{"compound": "adsorbate-free Ru(0001)", "system": "F atom (bonded to Ta, and to Ru of the surface; one of 3 alike) of intact adsorbed TaF5, at a coverage of 0.99/nm²", "method": "r2SCAN+rVV10", "F–Ta bond length [Å]": 2.00, "distance from adsorbate F to the bonded surface Ru atom [Å]": 2.15, "vertical distance above the highest heavy atom of the adsorbate-free surface [Å]": 2.1}